Task: estimate the GGA-PBEsol result for hexagonal LaNi$_3$Cu$_2$ (P6/mmm, no. 191) ((0001)-plane biaxial strain: +2.4%).
Answer: volume 14.6 A^3/atom

Q: What does DFT-LDA give for trigonal Ti$_4$S$_2$Se$_5$Te (P3m1, no. 156)?
A: The formation enthalpy is -1.19 eV/atom.